[r2SCAN+rVV10] Ga3InSe3S, substitutional iron on the gallium site (Fe_Ga) (next to 1 In, 1 S and 2 Se) in a sheet, 1 out of 12: ionization energy = 5.54 eV